formula, method, shortest bond from adsorbate Si to surface Nb [Å], shortest bond from adsorbate I to surface Si [Å], shortest bond from adsorbate I to surface Nb [Å], Cl-Si bond length within the adsorbate [Å], Si-I bond length within the adsorbate [Å]
SiCl2I on the Si-terminated (10-12) surface of NbSi2, rev-vdW-DF2, 2.58, 3.06, 3.11, 2.10, 2.72